{"formula": "Mo(C₆H₆)₂ adsorbate on the silicon-terminated (112) face of tetragonal-phase MoSi₂", "xc": "rev-vdW-DF2", "longest Mo-C bond length in the adsorbate [Å]": 2.36, "longest carbon-carbon bond length in the adsorbate [Å]": 1.43}
{"formula": "rhombohedral perovskite LaAlO₃", "case": "Sn substitutional on Al (SnAl)", "xc": "DD-RSH-CAM + a hydrogenic model with r²SCAN's band mass", "remark": "r2SCAN misplaces the host's 4f levels; the host's gap may be too wide; this method missed its lab check", "transition level ε(0/+) measured from the VBM [eV]": 6.37, "transition level ε(0/+) measured down from the CBM [eV]": 0.01}
{"formula": "beta-Si₃N₄ (0001) with 6.0 OH and 6.0 NH groups per nm²", "case": "reaction O-H* + Hf(NMe2)4 → O-Hf(NMe2)3* + HNMe2 (Hf(NMe2)4 = tetrakis(dimethylamido)hafnium) at a full inhibitor layer of bis(dimethylamino)dimethylsilane (bound by SiMe2(NMe2)2 + H* → SiC4H12N* + C2H7N; 2.0 per nm²), less one molecule per cell,, 10 Pa gas pressure, 1.50 nm² cell", "xc": "transition-state theory on r²SCAN+rVV10", "remark": "not checked against measurements; an unconfirmed saddle; the slab has a lower form; with estimated vibrations", "base-10 logarithm of the Arrhenius A factor for reaction from the adsorbed precursor state in s⁻¹ at 250 °C": 11.1, "common logarithm of the forward reaction rate coefficient (per second, from the adsorbed state) at 250 °C": 11.6, "base-10 logarithm of the reverse rate coefficient in s⁻¹ at 250 °C": 8.6, "log10 of the reaction probability at 250 °C": 0.0}
{"formula": "layered hexagonal (held flat) AlN with Mg on 16.7% of the cation sites and Ta on 8.33% of the cation sites", "case": "clamped to the wurtzite phase's (0001) plane at +3% biaxial strain, one quasi-random Al36Mg8Ta4N48 cell", "xc": "DFT-LDA", "remark": "not checked against measurements", "a [Å]": 3.258, "unit-cell edge c [Å]": 4.254}
{"formula": "a-InGaZnO₄ at a low density of 4.75 g/cm³", "case": "O atom (bonded to 1 In and 2 Ga at 1.86 to 2.15 Å), melt-quench model no. 1, without defects", "xc": "r²SCAN", "remark": "such values missed their lab check; a learned potential made the glass", "¹⁷O quadrupolar coupling constant C_Q [MHz]": 4.43, "quadrupole asymmetry parameter η": 0.65}
{"formula": "a-Ga-Zn-O (cation ratio Ga:Zn = 1:1)", "case": "Ga atom (neighbours O at 1.80, 1.83 and 1.87 Å; nearest metal Zn at 2.65 Å; 1.49 Å from the defect) with the most spin in its sphere at an O vacancy (charge +1; the missing O was bonded to 1 Ga and 2 Zn; nearest metals Ga at 1.5 Å, Zn at 2.1 Å, Zn at 2.2 Å, Ga at 2.9 Å and Ga at 3.2 Å)", "xc": "HSE06 on r²SCAN geometries", "remark": "a learned potential made the glass; this form is never the stable one in HSE06", "l = 0 component of the spin population in the atom's PAW augmentation sphere [electrons]": 0.060, "α minus β p-electron population in the atom's PAW sphere [electrons]": 0.084, "nd↑ − nd↓ in the atom's PAW sphere [electrons]": 0.018}
{"formula": "monoclinic Ga₂O₃", "case": "N-C pair (NO–CO), charge state -1, at the O site coordinated by 3 Ga at 1.84–1.94 Å", "xc": "r²SCAN", "remark": "such values missed their lab check, which had only other elements", "Ga 2p BE(defective) − BE(pristine), initial state only, 2-atom mean for the lower-valued of 2 kinds of site at 2.3 Å from the defect centre [eV]": -0.74, "initial-state ΔEB(Ga 2p) w.r.t. perfect crystal (avg. of 2 atoms at r = 2.3 Å from defect center, higher-valued of 2 site types at this r) [eV]": -0.41, "initial-state Ga 2p ΔBE referenced to the defect-free host (1 atom, distance to defect center 2.4 Å, algebraic minimum over 2 nonequivalent sites at that distance) [eV]": -0.59, "initial-state ΔEB(Ga 2p) w.r.t. perfect crystal (one atom at r = 2.4 Å from defect center, higher-valued of 2 site types at this r) [eV]": -0.31}
{"formula": "α-quartz SiO₂", "case": "Ge-C pair (GeSi–CO), charge 0, spin 1, about C1 symmetry, nucleus: Si with 3 O at 1.60 to 1.62 Å and 1 C at 1.79 Å, 1.79 Å from the atom with the most spin", "xc": "HSE", "local spin population from Voronoi analysis [electrons]": 0.043, "local s-channel spin population (PAW-sphere projection) [electrons]": -0.005, "net p-electron spin within the atom's projector augmented-wave sphere [electrons]": -0.002, "atomic d spin population ρd (PAW sphere) [electrons]": 0.017}
{"formula": "a free-standing (100) film of 8 cation layers cut from tetragonal (P42/nmc) HfO2", "case": "indexed on a 3.6 × 3.6 × 5.2 Å cell, with 3 H2O taken up on each face per 37 Å² cell", "xc": "r²SCAN on r²SCAN+rVV10 geometries", "remark": "the same calculation in r2SCAN+rVV10 missed its lab check; it may have no barrier to the lower form; only metastable", "E_surf (mean of both faces, relative to the crystal and free H2O at 0 K) [J/m²]": -0.3}
{"formula": "amorphous silicon oxyfluoride (SiOF) whose F atomic fraction is 7% (represented by Si₃₆F₈O₆₈)", "case": "one Ar atom, static, min.-energy site, 1 cell, d(center–nearest atom) = 3.35 Å in pristine glass, min. contact d(Ar···O) = 3.36 Å", "xc": "r²SCAN+rVV10", "remark": "the glass is a bond-switching model", "argon partial charge from Bader analysis [e]": 0.00, "maximum displacement magnitude among the glass matrix atoms [Å]": 0.01, "ΔE_strain of the amorphous host [eV]": 0.00}
{"formula": "lone Mo adatom on the Zn-alloyed Ru(0001) surface, with Zn in 25% of top-layer sites", "xc": "RPBE", "remark": "not checked against measurements; the added element's arrangement is assumed", "hopping barrier along the easiest diffusion direction [eV]": 1.610}
{"formula": "adsorbate-free Al(111)", "case": "surface Al atom (bonded to 6 Al, and to F of the adsorbate; 0.4 Å above the adsorbate-free surface's top heavy atom) beside adsorbed atomic F, 0.91 nm⁻² coverage", "xc": "r²SCAN+rVV10", "smallest bonded Al–Al distance [Å]": 2.86, "largest bond length d(Al–Al) [Å]": 2.87, "substrate–adsorbate bond distance d(Al–F) [Å]": 1.68}
{"formula": "aqueous conversion of [Co(C4H4O6)(H2O)4]⁺ (octahedral, singlet, ligand bound by 1 alcohol O and 1 carboxyl O, protonated at alcohol O and carboxyl O) to [Co(C4H5O6)(OH)(H2O)3]⁺ (octahedral, quintet, ligand bound by 1 alcohol OH and 1 carboxyl O, protonated at alcohol O, carboxyl O and coordinated alcohol O)", "case": "balanced by liquid water; ligand, in any protonation state: L-tartrate", "xc": "PBE0-D3(BJ)/SMD//B3LYP-D4 with no outer waters", "remark": "not checked against measurements", "standard Gibbs energy change at 25 °C [kJ/mol]": 12.1}
{"formula": "O-covered Ir(111) (0.25 ML, fcc sites, 2×2)", "case": "N atom (bonded to 2 C and Ti, and to Ir of the surface; one of 2 alike) of intact adsorbed Ti(NMe2)4, 0.98 nm⁻² coverage", "xc": "r²SCAN+rVV10", "remark": "partly dissociated, with a bond stretched by over 18%", "length of the shortest nitrogen–carbon bond [Å]": 1.47, "maximum bond distance r_max(N–C) [Å]": 1.48, "nitrogen–titanium bond length [Å]": 2.34, "d(N–Ir_surf) [Å]": 2.17, "perpendicular height above the outermost heavy atom of the adsorbate-free substrate [Å]": 1.1}
{"formula": "tetragonal (P42/nmc) phase of Hf₀.₅Zr₀.₅O₂ doped with Y on 12.5% of cation sites, with 3.12% of the O sites vacant for charge compensation", "case": "+2% biaxial strain relative to the polar phase's (111) plane, lowest-energy orientation for this phase, one Hf₁₄Zr₁₄Y₄O₆₂ SQS cell", "xc": "DFT-LDA", "remark": "the same calculation in r2SCAN+rVV10 missed its lab check; the tetragonal cell is distorted, and is tetragonal only on average", "mean static relative permittivity at constant strain": 31.1, "static permittivity normal to the film at fixed strain, with its fourfold axis at about 55° to the film's normal": 23.5, "smallest principal static relative permittivity, strain-clamped": 22.3, "intermediate principal static κ at fixed strain": 28.0, "largest eigenvalue of the static dielectric tensor at fixed strain": 42.9}
{"formula": "reaction SeOCl(g) + e⁻ → SeO⁺(g) + Cl(g) + 2e⁻", "xc": "ωB97M-V//ωB97X-D3(BJ)", "remark": "not checked against measurements", "minimum energy thermochemically required for the reaction at 0 K [eV]": 12.28}
{"formula": "gas-phase dissociative electron attachment e⁻ + ZnMe(NCO) → ZnMe⁻ + NCO", "xc": "r²SCAN-D4//ωB97X-D3(BJ)", "remark": "not checked against measurements", "minimum energy thermochemically required for the reaction at 0 K [eV]": 3.74}
{"formula": "t-ZrO₂ (space group P42/nmc) co-doped with 12.5% Gd and 6.25% Ge on cation sites plus 3.12% compensating V_O per O site", "case": "no applied stress, one SQS realization with cell contents Zr₂₆Gd₄Ge₂O₆₂", "xc": "DFT-LDA", "remark": "not checked against measurements; 4f levels left out", "calculated band gap Eg (counting any defect levels) [eV]": 3.8}
{"formula": "cubic MgCuSn", "sg": "F4̄3m, No. 216", "xc": "r²SCAN + spin-orbit coupling", "remark": "not checked against measurements", "squared free-carrier (Drude) plasma energy [eV²]": 48.5}
{"formula": "gas-phase reaction AuCl → Au + Cl", "xc": "a collision-limit estimate on CCSD(T)//PBE0-D3(BJ)", "remark": "not checked against measurements", "log10 of the upper-bound first-order rate constant (s⁻¹) in the high-pressure limit at 200 °C": -16.2, "log10 of the upper-bound first-order rate constant (s⁻¹) in the high-pressure limit at 300 °C": -10.8, "log10 of the upper-bound first-order rate constant (s⁻¹) in the high-pressure limit at 400 °C": -7.0}
{"formula": "elementary step C₂H₄* → 2CH₂* on the Mo(321) surface", "xc": "r²SCAN+rVV10//rev-vdW-DF2", "remark": "the same calculation in rev-vdW-DF2 missed its lab check", "activation energy from the adsorbed reactant [eV]": 0.86, "TS energy vs. gas-phase reactant [eV]": -1.23}
{"formula": "gaseous MoO2(NMe2)2", "case": "name: bis(dimethylamido)dioxomolybdenum", "xc": "ωB97M-V without VV10//ωB97X-D3(BJ)", "electric dipole moment [D]": 4.61}
{"formula": "PH3 adsorbed on a free monolayer of MoS2, with one top S in 16 missing", "case": "coverage 0.72 per nm², intact", "xc": "r²SCAN+rVV10", "remark": "not checked against measurements", "ΔE_ads (negative means binding) [eV]": -0.23}
{"formula": "layered hexagonal (held flat) GaN with B on 4.17% of the cation sites", "case": "clamped to the wurtzite phase's (0001) plane at -3% biaxial strain, one quasi-random Ga46B2N48 cell", "xc": "GGA-PBEsol", "remark": "not checked against measurements", "a [Å]": 3.061, "unit-cell edge c [Å]": 5.956}